MgAgSn in F-43m, neutral Mg-on-Ag antisite, 24-atom cell by BEEF-vdW => average DOS within approximately ±0.4 eV of the Fermi level 0.367 states/eV per atom
tungsten diboride (WB2) in R-3m, no. 166, titanium substitutional on tungsten, with 25% titanium by OFR2 => average DOS within approximately ±0.4 eV of the Fermi level 0.260 states/eV per atom
MgLaSn6 in P4/mmm, no. 123, neutral magnesium antisite on the lanthanum site, supercell size: 32 atoms by GGA-PBEsol => average DOS within approximately ±0.4 eV of the Fermi level 0.469 states/eV per atom
MoAl5 in P6_322, no. 182, manganese substitutional on molybdenum, with 12.5% manganese by vdW-DF3-opt2 => average DOS within approximately ±0.4 eV of the Fermi level 0.225 states/eV per atom
Hf4FePt in P4/mcc, no. 124, osmium substitutional on iron, sublattice concentration 1/4 by HSE => average DOS within approximately ±0.4 eV of the Fermi level 0.668 states/eV per atom
Hf4Bi2AsP in P-3m1, neutral Hf vacancy (next to 3 P), 32-atom cell by HSE => average DOS within approximately ±0.4 eV of the Fermi level 0.362 states/eV per atom
HfTiSi in Pnma, no. 62, neutral silicon vacancy, supercell size: 24 atoms by r²SCAN => average DOS within approximately ±0.4 eV of the Fermi level 0.896 states/eV per atom
TaV2Ru in F-43m, no. 216, neutral tantalum vacancy, supercell size: 32 atoms by HISS => average DOS within approximately ±0.4 eV of the Fermi level 0.554 states/eV per atom